Formula  Space group  System  Theory  Remark  Result
Nb2 Ru5 Ta2 Ti1  P4/mmm, #123  -  GGA-PBEsol  -  density of states within about 0.2 eV of the Fermi level 0.890 states/eV per atom
WReS4  P-6m2  -  GGA-PBE  -  density of states within about 0.2 eV of the Fermi level 0.506 states/eV per atom; spin polarisation near the Fermi level 25.93 %; largest spin moment on one atom 0.484 μB
A15 Cr3Ge  -  +1% biaxial strain in the (001) plane  r²SCAN  -  density of states within about 0.2 eV of the Fermi level 0.763 states/eV per atom
O3-NaVS2  -  -  GGA-PBE  not the ground state  density of states within about 0.2 eV of the Fermi level 1.037 states/eV per atom; mean Fermi velocity 0.811 10⁵ m/s; spin polarisation near the Fermi level 99.88 %; largest spin moment on one atom 1.783 μB
C1 N1 Ta1 Zr1  P4/mmm, #123  +1.6% uniaxial strain along [001]  LDA  -  density of states within about 0.2 eV of the Fermi level 0.344 states/eV per atom; mean Fermi velocity 8.353 10⁵ m/s
Pd  Fm-3m  -1% biaxial strain in the (110) plane  r²SCAN  -  density of states within about 0.2 eV of the Fermi level 2.040 states/eV per atom; mean Fermi velocity 2.930 10⁵ m/s; energy relative to the unstrained cell 1.896 meV/atom; mean in-plane stress, positive in tension -2.031 GPa
C1 Hf1 O1 Ti1  R3m, #160  on the lattice of TiHfCN  TPSS  -  density of states within about 0.2 eV of the Fermi level 0.337 states/eV per atom; mean Fermi velocity 5.676 10⁵ m/s
CSi3  R3m  +2.4% biaxial strain in the (0001) plane  r²SCAN  -  density of states within about 0.2 eV of the Fermi level 0.134 states/eV per atom
cubic LaCuO3  -  started as Pm-3m  LDA  -  density of states within about 0.2 eV of the Fermi level 0.229 states/eV per atom
L12 NbZn3  Pm-3m, #221  -  GGA-PBE  -  density of states within about 0.2 eV of the Fermi level 0.359 states/eV per atom; mean Fermi velocity 5.329 10⁵ m/s
Ti3CN2  P-3m1  -  LDA  -  density of states within about 0.2 eV of the Fermi level 0.371 states/eV per atom
Pb1 Sn1 Te2  Pmma, #51  +1% biaxial strain in the (001) plane, other dimensions held  WC  doubtful  density of states within about 0.2 eV of the Fermi level 0.092 states/eV per atom
B2 RuAl  Pm-3m  at 6 GPa  LAK  -  density of states within about 0.2 eV of the Fermi level 0.755 states/eV per atom; mean Fermi velocity 5.827 10⁵ m/s
S5 Sb1 Ta1  I4mm, #107  at 20 GPa  AM05  -  density of states within about 0.2 eV of the Fermi level 0.543 states/eV per atom
Ge3 Pd1 Pt3 Si1  Pm, #6  +1.6% biaxial strain in the (010) plane, other dimensions held  r²SCAN  -  density of states within about 0.2 eV of the Fermi level 0.242 states/eV per atom
Ga3 Te1  Fm-3m, #225  -  GGA-PBEsol  -  density of states within about 0.2 eV of the Fermi level 0.541 states/eV per atom